Formula  Symmetry  Case  Theory  Remark  Formation enthalpy [eV]
tetragonal MoGeSi  I4mm, no. 107  point defect V_Mo×, 27 atoms per supercell, pure elements as reference  PET-OMAD-S (machine-learned potential)  -  3.2
B2 AgY  -  point defect Y_Ag×, 32-atom simulation cell, Y-rich chemical potentials  revTPSS  doubtful: it includes the strain energy of another functional's geometry  1.1